CuCoO₂ delafossite
functional: r2SCAN+U
ρ_calc: 6.54 g/cm³
decomposition energy ΔE_d (compound minus competing phases): -6 meV per atom

Te₁₆O₃₃ in P1
functional: r2SCAN+rVV10
ρ_calc: 5.80 g/cm³
decomposition energy ΔE_d (compound minus competing phases): 53 meV per atom
atomisation energy per atom: 3.78 eV/atom

CsBiTe₂ in P3̄m1
functional: r2SCAN+rVV10
ρ_calc: 6.10 g/cm³
decomposition energy ΔE_d (compound minus competing phases): 12 meV per atom
atomisation energy per atom: 2.81 eV/atom

rhombohedral dichromium trisulfide
functional: DFT (r2SCAN)
ρ_calc: 3.86 g/cm³
atomisation energy per atom: 4.21 eV/atom
measured: density = 3.92 g/cm³ (rhombohedral, theoretical density); Cr2S3 (phase not stated): cohesive energy = 4.05 eV per atom (heats of formation)

BaMgIn in P4/nmm
functional: DFT (r2SCAN)
ρ_calc: 4.44 g/cm³
decomposition energy ΔE_d (compound minus competing phases): -37 meV per atom
atomisation energy per atom: 2.49 eV/atom
density of states at the Fermi energy: 0.64 per eV per atom

Ca₃ZrTi₂N₆ in Pmmn
functional: DFT (r2SCAN)
ρ_calc: 3.81 g/cm³
decomposition energy ΔE_d (compound minus competing phases): 84 meV per atom
atomisation energy per atom: 5.77 eV/atom

Ca₂ZnTiO₅ in Ima2
functional: DFT (r2SCAN)
ρ_calc: 4.06 g/cm³
decomposition energy ΔE_d (compound minus competing phases): 39 meV per atom
atomisation energy per atom: 5.68 eV/atom

Hf₂Zr₂Pb₃B₃ in P3m1
functional: DFT (r2SCAN)
ρ_calc: 10.31 g/cm³
decomposition energy ΔE_d (compound minus competing phases): 150 meV per atom
atomisation energy per atom: 5.62 eV/atom
density of states at the Fermi energy: 0.41 per eV per atom

KNb7Bi2 in P4/nmm
functional: r2SCAN+rVV10
ρ_calc: 7.20 g/cm³
decomposition energy ΔE_d (compound minus competing phases): 56 meV per atom
atomisation energy per atom: 5.41 eV/atom
density of states at the Fermi energy: 0.70 per eV per atom

Ba₃Sc₂Cu₆Pb₂O₅ in Pmm2
functional: DFT (r2SCAN)
ρ_calc: 7.25 g/cm³
decomposition energy ΔE_d (compound minus competing phases): 71 meV per atom
atomisation energy per atom: 4.94 eV/atom
density of states at the Fermi energy: 0.18 per eV per atom

RaCa₇W₇MoO₃₂ in C2
functional: r2SCANh
ρ_calc: 6.14 g/cm³
decomposition energy ΔE_d (compound minus competing phases): 24 meV per atom

Ag5Ga6O12 in P21/m
functional: DFT (r2SCAN)
ρ_calc: 6.76 g/cm³
decomposition energy ΔE_d (compound minus competing phases): 49 meV per atom
atomisation energy per atom: 4.26 eV/atom
density of states at the Fermi energy: 0.26 per eV per atom